A $\mathrm{Mo_{Se}}^{0}$ center (next to 2 Mo and 1 W) in a sheet of WMoVSe$_{6}$ (27-atom cell) was studied in r²SCAN (remark: doubtful), where its EA equals 4.44 eV. Within r2SCAN+D3(BJ), ordered SnS$_{1.6}$Se$_{0.4}$ in C2/m (remark: doubtful: the k-points may have missed a band edge, or a crossing of bands) is found to have an electron effective mass of 0.42 m_e. A $\mathrm{V_{Pt}}^{0}$ center in Pt$_{2}$AuCu$_{9}$ in P4/mmm (48-atom cell) was studied in r2SCAN+SOC, where its density of electronic states g(E) within roughly 0.4 eV on either side of the Fermi level equals 0.327 states/eV per atom. Pb substituting for In in Cu5In in P-62m (1 in 6) was studied in GGA-PBEsol, where its density of electronic states g(E) within roughly 0.4 eV on either side of the Fermi level equals 0.301 states/eV per atom. the (110) Ta$_{2}$VFe surface in Fm$\bar{3}$m (10.8 Å film) was studied in HISS, where its work function Φ equals 4.76 eV. the (001) YSc$_{2}$N$_{3}$ surface in P4/nmm (13.8 Å film) was studied in HLE16, where its ionization potential (IP) equals 3.27 eV. Within r²SCAN, a (100) film of SrLa4Pt4 (about 10 Å thick (on the ordered crystal's own axes)) is found to have a work function Φ of 2.95 eV. A $\mathrm{Ge_{C}}$ center in H$_{6}$CdI$_{2}$C$_{2}$N$_{2}$O$_{2}$ in P$\bar{1}$ (1 in 4) was studied in HSE06+D3(BJ), where its theoretical width of the largest electronic gap close to E$_{F}$ equals 4.207 eV and its theoretical HOMO-LUMO gap equals 4.207 eV. Hf substituting for Ti (site 1 of 8) in Ti2Ta in P21/m (1 in 32) was studied in HSE06 (remark: doubtful: the cell isn't fully relaxed), where its density of electronic states g(E) within roughly 0.4 eV on either side of the Fermi level equals 0.787 states/eV per atom. Within r2SCAN+SOC, the (11$\bar{2}$0) HfWSi$_{2}$C$_{4}$ surface in P3m1 (8.0 Å film) is found to have an EA of 3.89 eV. Within MACE-MPA-0 (machine-learned potential), Hg$_{6}$Zn$_{3}$TeS$_{5}$Se$_{3}$ in P1 (middle pair) is found to have a pair binding energy (negative = bound) of -0.042 eV. Within LC-ωPBE, a $\mathrm{V_{Ga}}^{0}$ center (site 2 of 2) in BaGa$_{2}$SiSe$_{6}$ in P1 (30-atom cell) (remark: doubtful) is found to have a theoretical width of the largest electronic gap close to E$_{F}$ of 6.039 eV. Experimentally, undoped BaGa2SiSe6 (trigonal, R3) has a band gap of 2.88 eV. Within GGA-PBEsol, the (100) surface of MgHg4Se5 in I-4m2 (6.5 Å film) is found to have an ionization potential (IP) of 5.24 eV. Within PBEsol+D3, a two-dimensional (2D) nanosheet of ordered In$_{0.75}$Ga$_{0.25}$Se in Pm (1 layer) (remark: doubtful: it includes the strain energy of another functional's geometry) is found to have a formation energy from the elements of -0.43 eV per atom. Within r²SCAN, a neutral As vacancy in In4N2PAs in P-42m (32-atom cell) is found to have a theoretical HOMO-LUMO gap of 0.000 eV. Within GGA-PBEsol, a $\mathrm{Zn_{Mg}}^{0}$ center (site 1 of 2) in Mg$_{4}$CdZnO$_{6}$ in C2/m (24-atom cell, from the pure elements) is found to have a defect formation energy of 2.78 eV. A $\mathrm{V_{Pb}}^{0}$ center (site 2 of 2) in ordered MgPbS$_{1.75}$Se$_{0.25}$ in C2/m (32-atom cell, from the pure elements) was studied in PET-OMat-S (machine-learned potential), where its defect formation energy equals 1.89 eV. Within PBEsol+D3(BJ), a $\mathrm{Ge_{Bi}}$ center (site 1 of 2) in BiAs$_{2}$S$_{4}$ in P1 (1 in 4) is found to have a theoretical width of the largest electronic gap close to E$_{F}$ of 0.572 eV and a theoretical HOMO-LUMO gap of 0.094 eV. Within DD-RSH-CAM, a $\mathrm{V_{Fr}}^{0}$ center in FrPbCO$_{3}$F in P$\bar{6}$m2 (28-atom cell) (remark: doubtful) is found to have a total magnetic moment per cell of 0.250 μ_B and a maximum local spin moment of 0.043 μ_B. Within r²SCAN, a $\mathrm{Zr_{Ta}}$ center (next to 12 Co and 4 Ta) in TiTa$_{3}$Co$_{8}$ in P$\bar{4}$m2 (1 in 6) is found to have a substitutional energy of -0.10 eV. Within r²SCAN, a $\mathrm{Sn_{V}}$ center in Ti$_{3}$VC$_{2}$N$_{2}$ in P4/mmm (1 in 4) is found to have a density of electronic states g(E) within roughly 0.4 eV on either side of the Fermi level of 0.398 states/eV per atom. Within r2SCAN+SOC, the (110) AuCu$_{2}$Zn surface in Pmm2 (10.8 Å film) is found to have a work function Φ of 4.88 eV. The (100) surface of CuTa2O6 in Imm2 (8.5 Å film) was studied in r2SCAN+D3(BJ)-ATM, where its EA equals 6.12 eV. Within MS-PBEl, Se substituting for S (next to 1 Mo and 2 Re) in NbMo2ReS8 in Pmm2 (1 in 16) (remark: doubtful: it includes the strain energy of another functional's geometry) is found to have a substitutional energy of 0.12 eV.